First-principles data

* γ′-CFe₄, FM ordering: DFT-r2SCAN (remark: doubtful: it includes the strain energy of another functional's geometry) formation energy 0.16 eV/atom
* Al₄InN₆P [P3m1, #156]: PET-OMat-S (machine-learned potential) formation energy -0.73 eV/atom
* AlBiO₃ [Cm, #8]: SCAN (remark: doubtful: it includes the strain energy of another functional's geometry) formation energy -2.17 eV/atom
* B-Nb₂O₅: DFT-PBE (remark: doubtful: it includes the strain energy of another functional's geometry) formation energy -2.62 eV/atom [expt.: Nb2O5 (phase not stated): formation enthalpy = -462.96 kcal/mol (298 K)]
* ordered Cd₀.₅Zn₀.₅SnO₃ [R3, #146]: DFT (LDA) (remark: doubtful: it includes the strain energy of another functional's geometry) formation energy -1.62 eV/atom
* AlLuO₃ [P3m1, #156]: DFT-PBE formation energy -2.97 eV/atom
* As₂Na₂Ni [Cmcm, #63]: MACE-MPA-0 (machine-learned potential) formation energy -0.37 eV/atom
* AlAsBiP [P3m1, #156]: r²SCAN+D3(BJ) (remark: doubtful: it includes the strain energy of another functional's geometry) formation energy -0.09 eV/atom